Calculated properties

crystal	symmetry	method	result
Zn$_{7}$Cu$_{11}$Pd$_{2}$(0 2 1) slab	Pmmm	DFT (r2SCAN)	E$_{vac}$ − E$_{F}$ 4.78 eV
NaZn9Si2	I41/amd	DFT (r2SCAN)	magnetic moment per atom 0.00 Bohr magnetons per atom